## Sc at the Σ9 (221)[1-10] symmetric tilt grain boundary in bcc Mo, substituting for Mo 3.2 Å from the boundary plane, one solute atom per 0.89 nm²
DFT (r2SCAN) results
remark: this method missed its lab check
segregation energy from a substitutional site in bulk Mo (negative if bound): -0.01 eV

## O vacancy with added NH near the interface of amorphous HfO2 on amorphous InGaZn4O7, depth in a-InGaZn4O7 = 0.6 Å, relative to interface 1
TASK results
remark: one site in one model; shallow levels aren't counted; the passivant doesn't stay bonded at the defect; includes a wider rearrangement of the stack; a more oxidized form may be more stable; its depth differs with its charge
stable charge with the Fermi level at the VBM of amorphous InGaZn4O7: 6 e

## NaCl-type SrO with 4 Mg substituted for Sr per 16 formula units, single stress-free SQS cell, P1, axes a_pc ≤ b_pc ≤ c_pc
DFT-PBEsol results
remark: the same calculation in r2SCAN+rVV10 missed its lab check
soft-mode frequency along a: 61 cm-1
soft-mode frequency along b: 228 cm-1
soft-mode frequency along c: 164 cm-1
soft-mode share of the ionic permittivity along a: 0.34
soft-mode share of the ionic permittivity along b: 0.11
soft-mode share of the ionic permittivity along c: 0.09

## hydroxylated wurtzite ZnO(0001) surface with 5.6 OH per nm² in bridge sites, N atom (in C8H24N4Ta; bonded to 2 C and Ta, and to Zn of the surface) of the adsorbed product of the step O-H* + Ta(NMe2)5 → O-Ta(NMe2)4* + HNMe2, surface concentration Γ = 0.92 nm⁻²
HSE06 ΔSCF on r2SCAN+rVV10 geometries results
remark: its lab check passed, but had no case like this; the slab has an unscreened polarization field; the slab's own field lowers the top's lines by roughly 0.2 eV against the substrate's; the product may have lower forms
core-level N 1s binding energy (from the vacuum level of the adsorbate-free surface, calibrated to one measured line): 400.92 eV

## inward migration of F at the Mo3Si(110) surface with Si termination, weakest-bound atom of a 4.4 atoms/nm² F adlayer (3 per supercell), from its preferred adsorption site to its preferred subsurface site in the top 2.15 Å, others still adsorbed
rev-vdW-DF2 results
remark: not checked against measurements; the saddle leads to a state with another adatom moved
rate prefactor (300 °C): 1.3e+12 s⁻¹

## 4H-silicon carbide, oxygen–silicon complex (OC–SiC), 4H polytype, charge +1, spin 1/2, on the hexagonal site of C and the quasi-cubic site of C, about Cs symmetry, nucleus: C with 4 Si at 1.87 to 1.88 Å, 1.87 Å from the atom with the most spin
PBEsol on HSE06 geometries results
remark: this charge is never the stable one
isotropic ¹³C hyperfine coupling a: 6.21 MHz
axial ¹³C hyperfine coupling b (A∥ = a + 2b): 3.54 MHz
net spin on the atom (in its Voronoi cell): 0.043 electrons

## gaseous [TaCl5]2, name: tantalum pentachloride dimer
binary-encounter-Bethe (BEB) theory on G0W0 levels//ωB97X-D3(BJ) results
remark: not checked against measurements
total electron-impact ionization cross section at 100 eV: 40.4 Å²
total electron-impact ionization cross section at 200 eV: 31.2 Å²
total electron-impact ionization cross section at 500 eV: 17.9 Å²
total electron-impact ionization cross section at 1000 eV: 10.7 Å²

## α-cristobalite SiO2(101) slab bearing 4.9 single silanols (≡Si-OH) per square nanometer of surface, band of the Si-O stretch of OH bonded to Si (the lower in wavenumber of 2 such; one mode per cell) at the reacting site before the step O-Hf(C5H5)(NMe2)2* → O-HfH(C5H5)(NMe2)* + MeN=CH2 (earlier: HfCp(NMe2)3 binds at O-H and loses NMe2 as HNMe2), 1.6 nm² supercell
r2SCAN+rVV10 results
remark: such values missed their lab check in r2SCAN+rVV10
harmonic wavenumber: 907 cm-1
harmonic wavenumber with D in place of H: 906 cm-1

## gaseous CoCp(CO)(NCMe)⁺, doublet, cation of: (acetonitrile)(carbonyl)(cyclopentadienyl)cobalt
ωB97X-D3(BJ) results
zero-point energy: 3.856 eV

## β-Si3N4 (P63/m), B on Si's site next to a vacancy of N, on the N site with 3 Si neighbours at a mean 1.73 Å, net spin 1 μB at charge +1 and 0 μB at charge 0
HISS results
remark: one charge is never the lowest (negative U); such values missed their lab check
emission width at 0 K (electron capture at charge +1): 0.69 eV

## the aqueous cleavage of the Ge-H bond of GeH3-H by OH⁻ with N(CH3)4⁺, 3 further explicit waters, etchant at 1 mol/L, its parts already together, associative path
LC-ωPBE-D3(BJ)/SMD//B3LYP-D4 results
remark: this method missed its lab check; the vibrations don't confirm a saddle
Gibbs energy of the first transition state relative to the separated reactants (Ge-O forms, 25 °C): 107.7 kJ/mol

## hexagonal lanthanum oxide, aluminum–hydrogen complex (Al_La–H_i), charge 0, spin 1/2, about C1 symmetry, nucleus: La with 7 O at 2.41 to 2.99 Å, 3.8 Å from the atom with the most spin
r2SCAN on HSE06 geometries results
remark: this charge is never the stable one; the cell is far too small for this state
net spin on the atom (in its Voronoi cell): 0.122 electrons

## amorphous In-Ga oxide (In:Ga = 1:2), O atom (bonded to 1 In and 2 Ga; 2.62 Å from the defect) at an O vacancy holding one H (charge +1; as H on metal; the missing O was bonded to 1 In and 2 Ga; nearest metals Ga at 1.7 Å, In at 2.0 Å, Ga at 2.6 Å, Ga at 3.3 Å and In at 3.4 Å)
HSE06 on r2SCAN geometries results
remark: such values missed their lab check; a learned potential made the glass
quadrupole coupling C_Q of ¹⁷O: 4.65 MHz

## Sn on Ga's site near the interface of amorphous Al2O3 on β-Ga2O3(-201), depth 7.0 Å in β-Ga2O3 (from interface 1)
DFT (r2SCAN) results
remark: one site in one model; shallow levels aren't counted
stable charge across the gap of β-Ga2O3: 1 e

## TiSi (Pnma), Ca migration by the vacancy mechanism, on Si's site, paired with a vacancy of Si, axes b < c < a
DFT (r2SCAN) results
remark: not checked against measurements; activation energies built on it missed their lab check
migration barrier (along [010]): 2.90 eV
upper bound on the migration barrier (within the (100) plane): 3.98 eV
upper bound on the migration barrier (in all three dimensions): 4.68 eV
top of the highest hop in which the guest moves (above the lowest guest-vacancy pair): 2.90 eV

## amorphous In-Ga oxide (In:Ga = 3:1), Ga atom (with a share of the trapped electrons; neighbours O at 1.88, 1.88 and 2.00 Å; nearest metal In at 2.67 Å; 1.7 Å from the defect) at an O vacancy holding one H (charge -1; as H on metal; the missing O was bonded to 3 In and 1 Ga; nearest metals Ga at 1.7 Å, In at 1.9 Å, In at 2.4 Å, In at 2.5 Å and In at 3.6 Å)
DFT (r2SCAN) results
remark: such values missed their lab check; a learned potential made the glass; it may ionize in a larger cell; metals trap two of the electrons, and in HSE06 such forms are almost never as stable as charge +1; the sign means little, as η is near 1
quadrupole coupling C_Q of ⁷¹Ga: -23.0 MHz
field-gradient asymmetry η: 0.98

## Ge(100)-(2×1), with one H on each dimer atom, gain peak (mostly the antisymmetric C-H stretch of CH3 bonded to C) in the infrared difference spectrum (after less before, reacting groups only, field normal to the surface, 20 cm-1 line width) of the step Ge-H* + Hf(NEtMe)4 → Ge-NEtMe* + HfH(NEtMe)3, 1.3 nm² cell
r2SCAN+rVV10 results
remark: the product may have lower forms
harmonic wavenumber: 3100 cm-1

## SiMe3(NMe2) adsorbed on bare rutile GeO2(110), coverage 0.93 per nm², intact
ωB97M-V//r2SCAN+rVV10 results
remark: not checked against measurements; depends on the slab's thickness; at best metastable, as a reacted form is lower in r2SCAN+rVV10
adsorption energy (negative if bound): -1.43 eV

## MFM capacitor at V = 0 (film: Pca21 HfO2 (001), both electrodes: TiN (111) with Ti termination), 8 cation planes thick, rock-salt TiN strained to fit the film, abrupt single-domain model, polarization counted from cubic fluorite, with 1/2 O removed and 1/2 F added for each outermost cation at its top interface, polarized toward the top interface
spin-polarized r2SCAN+rVV10 on geometries relaxed without spin results
remark: the same calculation in HSE06 missed its lab check
electron barrier (interface that the polarization points away from): 1.07 eV
electron barrier (interface that the polarization points toward): 0.97 eV
hole barrier (interface that the polarization points away from): 3.88 eV
hole barrier (interface that the polarization points toward): 3.99 eV

## zircon-type hafnium silicate, fluorine–titanium complex (FO–TiHf), charge -1, spin 1, about Cs symmetry, nucleus: Ti with 7 O at 2.11 to 2.36 Å, part of the defect and with the most spin
hybrid DFT (HSE06) results
remark: transition-metal guests' couplings missed their lab check; the orbital term is left out, and may be large
axial ⁴⁷Ti hyperfine coupling b (A∥ = a + 2b): -4.99 MHz

## TaN (tantalum nitride) (P-62m), germanium dopant on a nitrogen site (GeN), chemical potentials bounded by the elemental phases or spontaneous vacancy formation, competing compounds not considered
DFT (r2SCAN) results
remark: not checked against measurements; may not be converged with the cell's size
solution energy (Ta-rich, Ge from bulk Ge): 4.61 eV
solution energy (N-rich, Ge from bulk Ge): 7.31 eV

## rocksalt lead selenide (Fm-3m), chromium dopant on a lead site (CrPb)
hybrid DFT (HSE06) results
remark: this charge state isn't settled
distance from the Cr atom to its nearest neighbour, Se (charge +1): 2.60 Å
displacement of the Cr atom from the lattice site (charge +1): 0.01 Å
distance from the Cr atom to its nearest neighbour, Se (charge 0): 2.69 Å
displacement of the Cr atom from the lattice site (charge 0): 0.03 Å

## W deposition reaction WBr5(g) + 5/3 (CH3)2NNH2(g) → W(s) + 5/3 CH3NCH2(g) + 5/6 N2(g) + 5 HBr(g)
optB88-vdW//rev-vdW-DF2 results
remark: this method missed its lab check, putting depositions too far uphill
electronic reaction energy: 2.04 eV
reaction free energy with each gas at 1 bar (200 °C): -1.97 eV
reaction free energy with each gas at 1 bar (300 °C): -2.65 eV
reaction free energy with each gas at 1 bar (400 °C): -3.33 eV

## C (Fd-3m), Al on C's site next to O on C's site, charge -2, spin 1/2, about C1 symmetry, nucleus: C with 4 C at 1.53 to 1.55 Å, 2.33 Å from the atom with the most spin
hybrid DFT (HSE06) results
isotropic ¹³C hyperfine coupling a: 22.9 MHz
axial ¹³C hyperfine coupling b (A∥ = a + 2b): 1.99 MHz
net spin on the atom (in its Voronoi cell): 0.018 electrons
net s spin on the atom (in its PAW sphere): 0.003 electrons
net p spin on the atom (in its PAW sphere): 0.008 electrons